DFT results

| Crystal | Space group | System | Method | Electron affinity [eV] |
|---|---|---|---|---|
| KGdTe4 | P4/nbm | (100) surface, 10.1 Å film | DFT (PBEsol) | 4.00 |